Computed values

conversion of Ir(acac)(CO)2 to IrH(acac)(CH3)(CO)2 by vapor-phase oxidative addition of CH4, acac: acetylacetonate by PBE0-D3(BJ)//ωB97X-D3(BJ) (remark: the same calculation in ωB97M-V missed its lab check on transition metals' reaction enthalpies; a species has a lower, rearranged form) → ΔH_r(T = 298 K) 59.0 kJ/mol
gas-phase reaction PH2(NEtMe) → PH2(NHMe) + C2H4 by r²SCAN-D4//PBE0-D3(BJ) (remark: not checked against measurements) → 298 K reaction enthalpy 82.4 kJ/mol
gas-phase reaction Si(nPr)(OMe)3 + H2O → Si(OH)(OMe)3 + C3H8 by r²SCAN-D4//PBE0-D3(BJ) → 298 K reaction enthalpy -115.4 kJ/mol
gas-phase reaction SbH2(nPr) → SbH3 + propene by r²SCAN-D4//PBE0-D3(BJ) (remark: not checked against measurements) → 298 K reaction enthalpy 92.4 kJ/mol